Simulation summary

Formula; Space group; Method; Result; experimental value
PbSnS3; Pnma; DFT (r2SCAN); "calculated density 5.75 g/cm^3; formation energy ΔE_cp relative to the most competing phases -11 meV/atom; crystal binding energy relative to isolated atoms 3.56 eV atom⁻¹"; density 6.01 g/cm³ (orthorhombic, calculated from X-ray cell)
ZrNb4Be2Si; I4/mcm; DFT (r2SCAN); volume per atom 15.7 Å^3/atom; -